Within r2SCAN+rVV10, rhombohedral strontium lead chloride (SrPbCl6) [No. 166] is found to have an effective mass of electrons of 0.33 m0.

Within r2SCAN, β-cristobalite SiO2 [No. 122] (strained +2.25% in shear between [100] and [001]) is found to have an effective mass of electrons of 0.55 m0. Measurements on SiO2 (amorphous) find an electron mass of 0.5 m_e (film, tunnelling effective mass, thermally grown thin oxide, Fowler-Nordheim tunnelling).

Within r2SCAN, Sr3Ta2O8 [R-3m] (+2% uniaxial strain along [1-100]) (remark: doubtful: the cells may differ in a second way, such as a distortion that only some of them made, so their differences needn't come from the stated change) is found to have an effective mass of electrons of 0.44 m0.

Within BEEF-vdW, rhombohedral Sn2SBr2 [No. 166] is found to have an effective mass of electrons of 0.34 m0.

Within r2SCAN, rock-salt BaO [No. 225] is found to have an effective mass of electrons of 0.50 m0. When BaO (phase not stated) is measured, the electron mass is 0.86 m_e (500 to 700 K, polaron, Hall mobility).

monoclinic Ba2CaMgCd2Sb2As2 [No. 8] was studied in r2SCAN, where its effective mass of electrons equals 0.42 m0.

Within rVV10, monoclinic C4S6 [No. 14] (under biaxial strain of -2% in the (010) plane) is found to have an effective mass of electrons of 1.68 m0.

Within r2SCAN, cubic Pb2FeAsO6 [No. 225] (remark: not the ground state) is found to have an effective mass of electrons of 0.61 m0.

rhombohedral lead magnesium tin telluride (Pb2MgSn2Te5) [No. 166] was studied in PBEsol (remark: doubtful: the gap is so narrow that the bands may be inverted), where its effective mass of electrons equals 0.14 m0.

Within r2SCAN, monoclinic lanthanum gadolinium oxide (LaGdO3) [No. 13] (remark: doubtful) is found to have an effective mass of electrons of 2.10 m0.

rhombohedral lithium bismuth oxide (Li7BiO6) [No. 146] (lattice fixed to that of Li7NbO6) was studied in mBJ, where its effective mass of electrons equals 1.29 m0.

orthorhombic strontium calcium lead selenide (SrCaPb2Se4) [No. 74] was studied in r2SCAN (remark: doubtful), where its effective mass of electrons equals 0.28 m0.

Within SCAN, trigonal In2Al4P5Sb [No. 156] is found to have an effective mass of electrons of 0.37 m0.

Within r2SCAN+rVV10, orthorhombic lead telluride (PbTe) [No. 63] is found to have an effective mass of electrons of 0.20 m0. Experiment gives PbTe (halite, Fm-3m) an electron mass of 0.21 m_e (density-of-states).

triclinic C4H4TlI3N2 [No. 2] (pressure: 2 GPa) was studied in rVV10 (remark: doubtful), where its effective mass of electrons equals 0.98 m0.

rhombohedral ScHI2 [No. 160] was studied in HSE06+D3, where its effective mass of electrons equals 0.97 m0.